DFT results

Formula; Symmetry; System; Functional; Remark; Result
single Li atom on free-standing monolayer 1H-MoS₂ with a V_MoS3 vacancy complex (one Mo and three neighbouring S, cut from the upper face); -; adsorbed from above, 77-atom sheet supercell; r2SCAN+rVV10; -; "top filled electronic level, measured from the vacuum level on the side where the atom sits -4.99 eV; E_LUMO − E_vac (atom side) -4.59 eV"
non-crystalline In–Ga–Zn oxide with [In]:[Ga]:[Zn] = 2:2:1; -; "O atom (bonded to 2 In and 1 Ga; 1.65 Å from the defect) at interstitial H (charge -1; as a hydroxyl; nearest metals In at 2.6 Å, Ga at 2.7 Å, In at 2.8 Å, In at 2.9 Å and In at 2.9 Å)"; r2SCAN meta-GGA; "not checked against measurements; a learned potential made the glass; the structure isn't a minimum in HSE06; metals trap two of the electrons, and in HSE06 such forms are almost never as stable as charge +1; includes a lasting rearrangement of the glass; without the cell's charged background, about 0.2 eV higher per unit of positive charge; with the core hole its sign may differ"; "O 1s binding energy shift in the initial-state approximation, relative to the O mean in the pristine film 0.04 eV; initial-state contribution to the O 1s binding energy shift, referenced to the same atom with no defect present -0.02 eV"
the aqueous reaction HF + Si(OH)2(GeH3)2 → SiF(OH)2(GeH3) + GeH4; -; undissociated molecules at 1 mol/L in pure water, no explicit solvent; r2SCAN-D4/SMD//B3LYP-D4; "checked against only a few measurements; the continuum hydrates HF too weakly"; Gibbs free energy of reaction at 25 °C -145.7 kJ mol⁻¹
splitting of the Si–O linkage of Si(NH₂)₃-OSiH₃ (a molecular model of silicon oxynitride) by a molecule of HF in aqueous media; -; 3 additional explicit H₂O, etchant at 1 mol L⁻¹, alternative pathway (associative) rather than the lowest found; LC-ωPBE-D3(BJ)/SMD//B3LYP-D4; this method missed its lab check; Δ‡G at 25 °C (greatest increase from the reactants or any preceding local minimum) 74.4 kJ mol⁻¹
gaseous HfH⁺; -; singlet, cation of: hafnium monohydride; B2GP-PLYP-D3(BJ)//ωB97X-D3(BJ); -; electronic energy of the triplet state with respect to the singlet state 0.14 eV
Au₃Cd; Pm3̄m; relaxed using the r2SCAN functional; LAK; -; "areal ballistic conductance for transport normal to the (001) plane 0.850 ×10¹⁵ S/m²; areal ballistic conductance for transport normal to the (110) plane 0.891 ×10¹⁵ S/m²; areal ballistic conductance for transport normal to the (111) plane 0.868 ×10¹⁵ S/m²"
MoH2(cyclo[CCHCHCHCH])Cp adsorbed on Mo(321); -; -; rev-vdW-DF2; some starts fell apart, so it may be short-lived; "shortest adsorbate-surface Mo-Mo bond length 2.60 Å; d_min(C–Mo), adsorbate C to surface Mo 2.22 Å; d_min(H–Mo), adsorbate H to surface Mo 1.89 Å; C–H bond length in the adsorbate 1.14 Å; longest molybdenum-carbon bond length in the adsorbate 2.46 Å; r_max(C–C), adsorbate-internal bonds 1.54 Å"
the gas-phase dissociative electron attachment e⁻ + SiMeI → SiI⁻ + CH3; -; -; B2GP-PLYP-D3(BJ)//ωB97X-D3(BJ); not checked against measurements; E_th (thermochemical, 0 K) 1.50 eV